LDA+U gives the half-Heusler TmAuSn(110) surface (4.7 Å film) (remark: doubtful: it includes the strain energy of another functional's geometry) a surface energy of 0.3 J/m2.

LDA predicts that the Y6AlTe2(10-10) surface [P-62m, No. 189] (21.3 Å film) (remark: doubtful: it includes the strain energy of another functional's geometry) has a surface energy of 0.8 J/m2.

PET-MAD-S 1.6 (machine-learned potential) predicts that the Zr2Ta2WC5(100) surface [C2/m, No. 12] (9.2 Å film) has a surface energy of 3.5 J/m2.

HISS predicts that the AuAg2In(100) surface [I-4m2, No. 119] (6.3 Å film) (remark: doubtful: it includes the strain energy of another functional's geometry) has a surface energy of 0.9 J/m2.